{"compound": "Mo₂O₃", "space_group": "R3̄c", "system": "O 1s core electrons", "method": "r²SCAN+U", "binding energy relative to the valence band maximum [eV]": 529.63}
{"compound": "GeS2", "space_group": "I-42d", "system": "Ge 3d core level, reference: germanium, in space group 227", "method": "r2SCAN", "binding energy relative to the valence band maximum [eV]": 29.52, "XPS chemical shift [eV]": 0.16, "initial-state core-level shift [eV]": -0.34, "final-state contribution to the CLS [eV]": 0.50}
{"compound": "Ag₃P₆Si₃Sn₂", "space_group": "I4̄3m", "system": "Sn 3d core electrons, reference: white tin, in space group 141", "method": "r2SCAN", "binding energy relative to the valence band maximum [eV]": 485.76, "XPS chemical shift [eV]": 0.86, "initial-state core-level shift [eV]": 0.43, "final-state contribution to the CLS [eV]": 0.43}
{"compound": "BaO₅Si₂", "space_group": "Pnma", "system": "Ba 3d5/2 core electrons", "method": "HSE06", "binding energy relative to the valence band maximum [eV]": 773.18}
{"compound": "CuPt-ordered GaAlAs2", "space_group": "R3m", "system": "As 3d core level, reference: arsenic, in space group 166", "method": "r2SCAN", "binding energy relative to the valence band maximum [eV]": 40.19, "XPS chemical shift [eV]": -1.51, "initial-state core-level shift [eV]": -1.95, "final-state contribution to the CLS [eV]": 0.44}
{"compound": "K2NiF4-type Ca₂GeO₄", "space_group": "I4/mmm", "system": "Ca 2p core electrons, reference: calcium, in space group 225", "method": "r2SCAN", "binding energy relative to the valence band maximum [eV]": 344.52, "XPS chemical shift [eV]": -1.68, "initial-state core-level shift [eV]": -4.21, "final-state contribution to the CLS [eV]": 2.52}
{"compound": "TlAgTeO3", "space_group": "Iba2", "system": "Tl 4f7/2 core level", "method": "HSE06", "binding energy relative to the valence band maximum [eV]": 115.25}
{"compound": "HfTe3O8", "space_group": "Ia-3", "system": "O 1s core level, reference: IrO2, in space group 136", "method": "r2SCAN", "binding energy relative to the valence band maximum [eV]": 528.26, "XPS chemical shift [eV]": -1.74, "initial-state core-level shift [eV]": -3.20, "final-state contribution to the CLS [eV]": 1.46}
{"compound": "AgCdInS3", "space_group": "Cm", "system": "Ag 3d core level, reference: silver, in space group 225", "method": "r2SCAN", "binding energy relative to the valence band maximum [eV]": 367.36, "XPS chemical shift [eV]": -0.94, "initial-state core-level shift [eV]": -1.88, "final-state contribution to the CLS [eV]": 0.93}
{"compound": "zinc-blende CdS", "space_group": "F-43m", "system": "S 2p core level, reference: 2H-TaS2, in space group 194", "method": "r2SCAN", "binding energy relative to the valence band maximum [eV]": 160.53, "XPS chemical shift [eV]": -0.28, "initial-state core-level shift [eV]": -0.84, "final-state contribution to the CLS [eV]": 0.55}
{"compound": "Ba₄Nb₂O₉", "space_group": "P6₃/m", "system": "O 1s core electrons, reference: IrO2, in space group 136", "method": "r2SCAN", "binding energy relative to the valence band maximum [eV]": 527.61, "XPS chemical shift [eV]": -2.39, "initial-state core-level shift [eV]": -3.76, "final-state contribution to the CLS [eV]": 1.37}
{"compound": "BaCaSn", "space_group": "Pnma", "system": "Ca 2p3/2 core electrons", "method": "HSE06", "binding energy relative to the valence band maximum [eV]": 345.18}
{"compound": "InKO", "space_group": "C2/m", "system": "K 2p3/2 core electrons", "method": "HSE06", "binding energy relative to the valence band maximum [eV]": 292.50}
{"compound": "Hg₃Rb₂Te₄", "space_group": "Pbcn", "system": "Hg 4f7/2 core electrons", "method": "HSE06", "binding energy relative to the valence band maximum [eV]": 98.48}
{"compound": "CsH₂O₂P", "space_group": "Pnma", "system": "O 1s core electrons", "method": "HSE06", "binding energy relative to the valence band maximum [eV]": 527.39}
{"compound": "CuNbO3F", "space_group": "P-1", "system": "Cu 2p3/2 core level", "method": "HSE06", "binding energy relative to the valence band maximum [eV]": 928.99}
{"compound": "Ge₂SSe", "space_group": "P2₁/m", "system": "Ge 3d5/2 core electrons", "method": "HSE06", "binding energy relative to the valence band maximum [eV]": 29.32}
{"compound": "byströmite (MgO₆Sb₂)", "system": "Mg 2p core electrons, reference: magnesium, in space group 194", "method": "r2SCAN", "binding energy relative to the valence band maximum [eV]": 47.75, "XPS chemical shift [eV]": -1.75, "initial-state core-level shift [eV]": -4.00, "final-state contribution to the CLS [eV]": 2.25}
{"compound": "3C-GaP", "system": "Ga 2p core electrons, reference: gallium, in space group 64", "method": "r2SCAN", "binding energy relative to the valence band maximum [eV]": 1116.47, "XPS chemical shift [eV]": 0.07, "initial-state core-level shift [eV]": -0.59, "final-state contribution to the CLS [eV]": 0.65}
{"compound": "Bi₃CuO₆", "space_group": "P2/m", "system": "O 1s core electrons, reference: IrO2, in space group 136", "method": "r2SCAN", "binding energy relative to the valence band maximum [eV]": 528.05, "XPS chemical shift [eV]": -1.95, "initial-state core-level shift [eV]": -2.37, "final-state contribution to the CLS [eV]": 0.43}
{"compound": "galena (PbS)", "system": "S 2p3/2 core electrons", "method": "HSE06", "binding energy relative to the valence band maximum [eV]": 160.51}
{"compound": "stannite Cu₂MnS₄Sn", "system": "Sn 3d5/2 core electrons", "method": "HSE06", "binding energy relative to the valence band maximum [eV]": 483.27}
{"compound": "α-Bi₂O₅Se", "system": "Bi 4f core electrons, reference: bismuth, in space group 166", "method": "r2SCAN", "binding energy relative to the valence band maximum [eV]": 157.16, "XPS chemical shift [eV]": 0.16, "initial-state core-level shift [eV]": -1.18, "final-state contribution to the CLS [eV]": 1.34}
{"compound": "InKP₂S₇", "space_group": "C2", "system": "S 2p core electrons, reference: 2H-TaS2, in space group 194", "method": "r2SCAN", "binding energy relative to the valence band maximum [eV]": 161.11, "XPS chemical shift [eV]": 0.30, "initial-state core-level shift [eV]": -0.59, "final-state contribution to the CLS [eV]": 0.88}